First-principles data

Compound & Case & Method & Remark & Result \\
\hline
amorphous Ga-Zn oxide (Ga:Zn = 1:1) & O atom (bonded to 1 Ga and 2 Zn; 3.16 Å from the defect) at an O vacancy holding one H (charge +1; as H on metal; the missing O was bonded to 1 Ga and 3 Zn; nearest metals Zn at 2.0 Å, Zn at 2.0 Å, Ga at 2.1 Å, Zn at 2.1 Å and Ga at 3.2 Å) & LAK on r²SCAN geometries & such values missed their lab check; a learned potential made the glass; the sign means little, as η is near 1 & ¹⁷O NMR quadrupolar coupling parameter C_Q 4.29 MHz \\
amorphous phase of In-Ga-Zn-O with 1:3:2 cation stoichiometry & O atom (bonded to 2 In and 1 Zn; 3.16 Å from the defect) at interstitial H (charge -1; as H on metal; nearest metals Ga at 1.8 Å, In at 2.1 Å, Ga at 2.5 Å, Zn at 2.6 Å and Ga at 2.6 Å) & r2SCAN & such values missed their lab check; a learned potential made the glass; usually not the lowest form at this charge & ¹⁷O NMR quadrupolar coupling parameter C_Q 5.58 MHz; EFG tensor asymmetry 0.44 \\
amorphous phase of In-Ga-Zn-O with 2:3:1 cation stoichiometry & O atom (bonded to 1 In and 2 Ga at 1.87 to 2.14 Å), quenched structure 5, no defects & HSE06 on r²SCAN geometries & such values missed their lab check; a learned potential made the glass & ¹⁷O NMR quadrupolar coupling parameter C_Q 5.11 MHz \\
amorphous phase of In-Ga-Zn-O with 2:1:2 cation stoichiometry & O atom (bonded to 2 In, 1 Ga and 1 Zn; 3.84 Å from the defect) at an O vacancy holding one H (charge -1; as H on metal; the missing O was bonded to 1 In, 1 Ga and 1 Zn; nearest metals Ga at 1.8 Å, Zn at 1.9 Å, Zn at 2.5 Å, In at 2.7 Å and Ga at 3.6 Å) & r2SCAN & such values missed their lab check; a learned potential made the glass; it may ionize in a larger cell; metals trap two of the electrons, and in HSE06 such forms are almost never as stable as charge +1 & ¹⁷O NMR quadrupolar coupling parameter C_Q -3.06 MHz; EFG tensor asymmetry 0.26 \\
amorphous oxide of In and Ga in the atomic ratio 2:1 & O atom (bonded to 2 In and 1 Ga; to 3 In and 1 Ga without the defect; 2.55 Å from the defect) at interstitial H (charge -1; as H on metal; nearest metals In at 1.7 Å, In at 2.7 Å, In at 2.9 Å, In at 3.3 Å and In at 3.4 Å) & HSE06 on r²SCAN geometries & such values missed their lab check; a learned potential made the glass; usually not the lowest form at this charge; includes a lasting rearrangement of the glass & ¹⁷O NMR quadrupolar coupling parameter C_Q -4.91 MHz \\
amorphous phase of In-Ga-Zn-O with 5:1:6 cation stoichiometry & O atom (bonded to 3 In and 1 Zn; 3.81 Å from the defect) at an O vacancy holding one H (charge -1; as H on metal; the missing O was bonded to 2 In and 1 Ga; nearest metals Ga at 1.6 Å, In at 1.7 Å, In at 2.4 Å, Zn at 3.3 Å and Zn at 3.7 Å) & HSE06 on r²SCAN geometries & such values missed their lab check; a learned potential made the glass; it may ionize in a larger cell; metals trap two of the electrons, and in HSE06 such forms are almost never as stable as charge +1 & ¹⁷O NMR quadrupolar coupling parameter C_Q 1.99 MHz \\
amorphous In-Zn oxide (In:Zn = 1:2) & O atom (bonded to 2 In and 2 Zn at 2.01 to 2.34 Å), defect-free, quenched sample 5 & r2SCAN & such values missed their lab check; a learned potential made the glass & ¹⁷O NMR quadrupolar coupling parameter C_Q -3.76 MHz; EFG tensor asymmetry 0.27 \\
amorphous oxide of In and Ga in the atomic ratio 3:1 & O atom (bonded to 3 Ga; to 4 Ga without the defect; 3.72 Å from the defect) at interstitial H (charge -1; as a hydroxyl; nearest metals Ga at 2.4 Å, In at 2.6 Å, In at 2.7 Å, In at 2.8 Å and In at 2.9 Å) & LAK on r²SCAN geometries & such values missed their lab check; a learned potential made the glass; metals trap two of the electrons, and in HSE06 such forms are almost never as stable as charge +1; includes a lasting rearrangement of the glass & ¹⁷O NMR quadrupolar coupling parameter C_Q 3.04 MHz \\
amorphous phase of In-Ga-Zn-O with 3:1:1 cation stoichiometry & O atom (bonded to 3 In at 2.06 to 2.21 Å), quenched structure 8, no defects & HSE06 on r²SCAN geometries & such values missed their lab check; a learned potential made the glass & ¹⁷O NMR quadrupolar coupling parameter C_Q 3.58 MHz \\
amorphous phase of In-Ga-Zn-O with 4:1:1 cation stoichiometry & O atom (bonded to 2 In and 1 Ga; 3.21 Å from the defect) at an O vacancy (charge 0; the missing O was bonded to 4 In; nearest metals In at 2.0 Å, In at 2.1 Å, In at 2.5 Å, In at 2.7 Å and Ga at 3.4 Å) & HSE06 on r²SCAN geometries & such values missed their lab check; a learned potential made the glass & ¹⁷O NMR quadrupolar coupling parameter C_Q 5.51 MHz \\
amorphous oxide of Ga and Zn in the atomic ratio 5:1 & O atom (bonded to 3 Ga and 1 Zn; to 3 Ga without the defect; 2.80 Å from the defect) at an O vacancy holding one H (charge -1; as H on metal; the missing O was bonded to 3 Ga; nearest metals Ga at 1.6 Å, Ga at 1.7 Å, Ga at 2.1 Å, Ga at 3.2 Å and Ga at 3.6 Å) & HSE06 on r²SCAN geometries & such values missed their lab check; a learned potential made the glass; metals trap two of the electrons & ¹⁷O NMR quadrupolar coupling parameter C_Q -3.49 MHz \\
amorphous oxide of In and Ga in the atomic ratio 1:5 & O atom (bonded to 3 Ga; 2.72 Å from the defect) at an O vacancy (charge +2; the missing O was bonded to 3 Ga; nearest metals Ga at 1.6 Å, Ga at 2.4 Å, Ga at 3.1 Å, In at 3.3 Å and Ga at 3.6 Å) & r2SCAN & such values missed their lab check; a learned potential made the glass; includes a lasting rearrangement of the glass & ¹⁷O NMR quadrupolar coupling parameter C_Q 5.49 MHz; EFG tensor asymmetry 0.81 \\
amorphous In-Ga-Zn oxide (In:Ga:Zn = 1:4:1) & O atom (bonded to 3 Ga and 1 Zn; 2.82 Å from the defect) at an O vacancy holding two H (charge 0; as two H on metals; the missing O was bonded to 1 In, 1 Ga and 1 Zn; nearest metals Zn at 2.1 Å, Ga at 2.2 Å, In at 2.6 Å, Ga at 2.8 Å and Zn at 3.1 Å) & HSE06 on r²SCAN geometries & such values missed their lab check; a learned potential made the glass & ¹⁷O NMR quadrupolar coupling parameter C_Q 2.41 MHz \\
amorphous phase of In-Ga-Zn-O with 2:1:3 cation stoichiometry & O atom (bonded to 2 In and 2 Zn; 2.60 Å from the defect) at interstitial H (charge -1; as a hydroxyl; nearest metals In at 2.3 Å, In at 2.5 Å, Zn at 2.5 Å, Zn at 2.6 Å and Zn at 2.7 Å) & LAK on r²SCAN geometries & such values missed their lab check; a learned potential made the glass; metals trap two of the electrons, and in HSE06 such forms are almost never as stable as charge +1 & ¹⁷O NMR quadrupolar coupling parameter C_Q -1.66 MHz \\
amorphous oxide of In and Ga in the atomic ratio 1:1 & O atom (bonded to 2 In and 1 Ga at 1.82 to 2.34 Å), quenched structure 6, no defects & r2SCAN & such values missed their lab check; a learned potential made the glass & ¹⁷O NMR quadrupolar coupling parameter C_Q 3.66 MHz; EFG tensor asymmetry 0.83 \\
amorphous In-Ga oxide (In:Ga = 1:2) & O atom (bonded to 1 In and 2 Ga; 3.74 Å from the defect) at interstitial H (charge -1; as H on metal; nearest metals Ga at 1.7 Å, In at 1.9 Å, In at 2.4 Å, Ga at 2.9 Å and Ga at 3.4 Å) & HSE06 on r²SCAN geometries & such values missed their lab check; a learned potential made the glass; usually not the lowest form at this charge & ¹⁷O NMR quadrupolar coupling parameter C_Q -4.95 MHz \\
a-Ga2O3 & O atom (bonded to 3 Ga; 1.93 Å from the defect) at an O vacancy (charge +2; the missing O was bonded to 3 Ga; nearest metals Ga at 1.8 Å, Ga at 2.1 Å, Ga at 2.4 Å, Ga at 2.8 Å and Ga at 3.3 Å) & HSE06 on r²SCAN geometries & such values missed their lab check; a learned potential made the glass; the structure isn't a minimum in HSE06; includes a lasting rearrangement of the glass & ¹⁷O NMR quadrupolar coupling parameter C_Q 6.17 MHz \\
amorphous Ga-Zn oxide (Ga:Zn = 1:2) & O atom (bonded to 1 Ga and 2 Zn; to 1 Ga and 3 Zn without the defect; 2.11 Å from the defect) at an O vacancy (charge +2; the missing O was bonded to 1 Ga and 3 Zn; nearest metals Zn at 2.1 Å, Ga at 2.3 Å, Zn at 2.5 Å, Zn at 2.7 Å and Zn at 2.9 Å) & HSE06 on r²SCAN geometries & such values missed their lab check; a learned potential made the glass; includes a lasting rearrangement of the glass; the sign means little, as η is near 1 & ¹⁷O NMR quadrupolar coupling parameter C_Q -3.57 MHz \\
amorphous phase of In-Ga-Zn-O with 10:1:1 cation stoichiometry & O atom (bonded to 4 In; 2.81 Å from the defect) at an O vacancy holding one H (charge +1; as H on metal; the missing O was bonded to 2 In and 1 Ga; nearest metals In at 1.8 Å, In at 2.2 Å, Ga at 2.8 Å, In at 3.2 Å and In at 3.6 Å) & r2SCAN & such values missed their lab check; a learned potential made the glass & ¹⁷O NMR quadrupolar coupling parameter C_Q 2.92 MHz; EFG tensor asymmetry 0.41 \\
amorphous Ga-Zn oxide (Ga:Zn = 2:1) & O atom (bonded to 2 Ga and 1 Zn; 3.48 Å from the defect) at an O vacancy (charge 0; the missing O was bonded to 3 Ga; nearest metals Ga at 1.5 Å, Ga at 1.9 Å, Ga at 2.2 Å, Ga at 3.1 Å and Zn at 3.4 Å) & HSE06 on r²SCAN geometries & such values missed their lab check; a learned potential made the glass; includes a lasting rearrangement of the glass; the sign means little, as η is near 1 & ¹⁷O NMR quadrupolar coupling parameter C_Q 4.18 MHz \\
amorphous oxide of In and Zn in the atomic ratio 1:5 & O atom (of a hydroxyl; neighbours Zn at 1.96 Å (which has 4 O), Zn at 2.00 Å (4 O), Zn at 2.21 Å (5 O); H at 0.976 Å; 0.98 Å from the defect) at interstitial H (charge -1; as a hydroxyl; nearest metals Zn at 2.3 Å, Zn at 2.5 Å, Zn at 2.5 Å, Zn at 2.5 Å and In at 2.8 Å) & LAK on r²SCAN geometries & such values missed their lab check; a learned potential made the glass; it may ionize in a larger cell; metals trap two of the electrons, and in HSE06 such forms are almost never as stable as charge +1; includes a lasting rearrangement of the glass & ¹⁷O NMR quadrupolar coupling parameter C_Q -5.89 MHz; EFG tensor asymmetry 0.62 \\
amorphous phase of In-Ga-Zn-O with 3:2:1 cation stoichiometry & O atom (bonded to 2 Ga and 1 Zn at 1.85 to 2.00 Å), quenched structure 4, no defects & HSE06 on r²SCAN geometries & such values missed their lab check; a learned potential made the glass & ¹⁷O NMR quadrupolar coupling parameter C_Q 5.90 MHz \\
a-In2O3 & O atom (bonded to 4 In at 2.11 to 2.33 Å), quenched structure 7, no defects & HSE06 on r²SCAN geometries & such values missed their lab check; a learned potential made the glass & ¹⁷O NMR quadrupolar coupling parameter C_Q 2.42 MHz \\
amorphous oxide of In and Zn in the atomic ratio 1:3 & O atom (bonded to 2 In and 2 Zn; 3.38 Å from the defect) at an O vacancy (charge +2; the missing O was bonded to 3 In and 1 Zn; nearest metals In at 2.0 Å, Zn at 2.3 Å, In at 2.4 Å, In at 2.7 Å and In at 3.5 Å) & HSE06 on r²SCAN geometries & such values missed their lab check; a learned potential made the glass; includes a lasting rearrangement of the glass & ¹⁷O NMR quadrupolar coupling parameter C_Q 3.34 MHz \\